Q: What does r2SCAN + spin-orbit coupling give for Ba3Sc2S6 (space group I4/mmm)?
A: The undoped conductivity σ divided by scattering time τ at 600 K is 1.1e-05 ×10¹⁸ per Ω m s.

Task: estimate the r2SCAN + spin-orbit coupling result for positive charge carriers (holes) in Ba₂Sn (space group No. 62) (remark: The undoped crystal's own electrons and holes change the coefficient by 10 μV/K or more up to 10¹⁹ per cm³ at 600 K and up to 10²⁰ at 900 K, and the second set's often at heavier doping and lower temperature too. Those values, of which some even have their sign reversed, hang on the gap, and on giving electrons and holes the same relaxation time. r2SCAN usually makes a gap too narrow. HSE06 gives these bands a gap of 0.38 eV).
Answer: peak thermoelectric power factor per relaxation time at 300 K 5.3 ×10¹⁰ W/(m K² s), peak thermoelectric power factor per relaxation time at 600 K 12 ×10¹⁰ W/(m K² s) and peak thermoelectric power factor per relaxation time at 900 K 18 ×10¹⁰ W/(m K² s)